rhombohedral PbCdSeTe (#160) was studied in DFT (PBEsol), where its length of lattice vector a equals 4.272 angstrom and its unit-cell edge length c equals 20.82 angstrom. 1T-titanium diselenide was studied in DFT-LDA (remark: doubtful: it includes the strain energy of another functional's geometry), where its E_form equals -1.15 eV per atom. Within PBE+D3(BJ), an As-for-Te substitution (As(Te)) (site 2 of 4) in trigonal InGaSeTe (#156) (dopant: As, 8.33%) (remark: doubtful: the moment doesn't fit the electron count, so bands are partly filled on this k-mesh) is found to have a net spin magnetic moment per cell of 0.557 μ_B and a highest spin moment of any atom of 0.050 μ_B. hexagonal Sn3Ge3N8 (#174) was studied in r2SCAN meta-GGA, where its length of lattice vector a equals 8.444 angstrom and its unit-cell edge length c equals 3.249 angstrom. Ge2Sb2Te5 (P-1) was studied in LAK (remark: doubtful: it includes the strain energy of another functional's geometry), where its E_form equals 0.11 eV per atom. Experiment gives Ge2Sb2Te5 (layered tetradymite-like, P-3m1) a formation enthalpy of -96.16 kJ/mol (298 K, silver-saturated, extrapolated from 455-505 K, EMF of galvanic cells). Within DFT (PBEsol), the (111) surface of Be3Mn (Pm-3m) (7.4 Å film) is found to have a DOS within ~0.2 eV of EF of 0.514 states/eV per atom, a degree of spin polarisation around EF of 1.03 % and a highest spin moment of any atom of 0.029 μ_B. a monoclinic MgCd3O4(010) slab (#8) (8.9 Å thin film) was studied in DFT (PBE), where its ionization energy equals 5.76 eV. Within PET-OMAD-S (machine-learned potential), a zinc-blende hafnium carbide(110) slab (7.1 Å thin film) is found to have a surface energy per unit area of 2.00 J/m^2. As measured, HfC (phase not stated) has a mean surface energy of 1.825 J/m² (1773 K, multiphase equilibrium). A P-for-Ge substitution (P(Ge)) (next to 4 Pb) in trigonal SnPb2CGe2 (#156) (dopant: P, 25%) was studied in DFT (PBE), where its DOS within ~0.4 eV of EF equals 0.311 states/eV per atom. A Bi-for-Se substitution (Bi(Se)) in tetragonal CuRh2Se4 (#141) (1/16 substitution) was studied in r2SCAN+SOC, where its DOS within ~0.4 eV of EF equals 0.355 states/eV per atom. Within DFT (PBEsol), the (100) surface of Nb4CN2 (I-4m2) (8.8 Å film) is found to have an average distance from each atom to its closest neighbor of 2.113 angstrom, a slab thickness between the outermost nuclei of 6.914 angstrom and a shortest interatomic distance of 2.043 angstrom. Within PET-OMat-S (machine-learned potential), monoclinic GaAlAsSb (#8) is found to have a softest optical mode frequency at q = 0 (negative if unstable) of 45.76 1/cm.